compound; space group; case; theory; remark; substitution energy [eV]
Ti5Ge3; P-31m; Bi incorporated on the Ge sublattice (Bi_Ge), 1/18 substitution; PBEsol; -; 1.92
stannite-type SnCdCu2Te4; -; W incorporated on the Cd sublattice (W_Cd), 1/4 substitution; N12; doubtful: it includes the strain energy of another functional's geometry; 3.38
cubic SnNb3; -; Ge incorporated on the Sn sublattice (Ge_Sn), 1/8 substitution; HSE06; -; -0.52
AgAuLa2Mg4; Amm2; Al incorporated on the Mg sublattice (Al_Mg) (next to 2 Ag, 1 Au, 5 La and 4 Mg), 1/16 substitution; PBEsol; -; -0.18
Ta2Mo; P4/nmm; Mn substituting for Mo, 1 in 8; SevenNet-0 (machine-learned potential); -; 0.52
NiFe3Ta2; R-3m; W incorporated on the Ta sublattice (W_Ta), 1/8 substitution; r2SCAN; doubtful: it includes the strain energy of another functional's geometry; 0.73
Pt2BaAs2; I4/mmm; Si incorporated on the As sublattice (Si_As), 1/10 substitution; PBEsol; -; -0.19
YScTa2O8; C2; S substituting for O (site 4 of 4), 1 in 16; PBEsol; -; 4.28
Nb3CaO6; Immm; Se incorporated on the O sublattice (Se_O) (site 3 of 3), 1/24 substitution; LDA; doubtful: it includes the strain energy of another functional's geometry; 5.38
Sc3SbSe2; C2/c; S incorporated on the Se sublattice (S_Se) (site 1 of 2), 1/12 substitution; PBEsol; -; -0.59
Mo4S2Se3Te3; P1; Cl incorporated on the Te sublattice (Cl_Te) (site 3 of 3), 1/6 substitution; PET-OMat-S+D3(BJ) (machine-learned potential); -; -0.45
HfTeSe4; -; Br incorporated on the Se sublattice (Br_Se) (next to 2 Hf and 1 Te) in a sheet, 1/24 substitution; AM05; doubtful: it includes the strain energy of another functional's geometry; 0.08
pilsenite (Bi4Te3); -; Sn incorporated on the Bi sublattice (Sn_Bi) (6-fold site), 1/16 substitution; LDA; doubtful: it includes the strain energy of another functional's geometry; -0.06
Bi2SrO4; C2/m; Ba incorporated on the Sr sublattice (Ba_Sr), 1/4 substitution; PET-OMat-S (machine-learned potential); doubtful: it includes the strain energy of another functional's geometry; 0.32
Zr5Al3N; P63/mcm; P substituting for N, 1 in 4; GAM; doubtful: it includes the strain energy of another functional's geometry; 0.79
Al4SrO7; C2/c; Te incorporated on the Al sublattice (Te_Al) (site 1 of 2), 1/8 substitution; PBEsol; -; 7.75